Simulation summary

When Mg4HgTe5 (R-3m) (at 1 GPa) is calculated with DFT-PBEsol, the calculated band-gap energy is 0.00 eV.

We ran GLLB-SC on Zr2TiS6 (#162) (P-31m configuration, 67% heteroatomic pairs) and found that its calculated band-gap energy is 1.39 eV.

When B2PAs (#160) ((10-10) plane strained biaxially by -1.2%) is calculated with DD-PBE0, the calculated band-gap energy is 1.50 eV.

When Rb4CsH5 (#166) is calculated with DFT (LDA), the calculated band-gap energy is 2.34 eV.

When Cu2HgSiS4 (I-42m) (at 4 GPa) is calculated with r2SCAN+D3(BJ), the calculated band-gap energy is 0.93 eV.

We ran DFT-r2SCAN on HfNb2MoC4 (#12) (uniaxial [001] strain of +0.75%) and found that its calculated band-gap energy is 0.00 eV.

When Ag3Cl5 (C2/m) (+2% uniaxial strain along [010]) is calculated with DFT-PBEsol, the calculated band-gap energy is 0.00 eV.

When F (#87) (under 4 GPa) is calculated with revTPSS, the calculated band-gap energy is 3.06 eV.

We ran GW (G0W0 from HSE06) on InAlAs2 (#156) and found that its calculated band-gap energy is 1.67 eV.

When La4N2O3 (#12) is calculated with DFT-HSE06, the calculated band-gap energy is 2.71 eV.

When MgAg2SnSe4 (#121) is calculated with DFT-HSE06, the calculated band-gap energy is 1.08 eV.

We ran DFT-HSE06 on alpha-Fe2O3 (#167) and found that its calculated band-gap energy is 2.25 eV. Experimentally, it has a band gap of 2.2 eV (α, pure).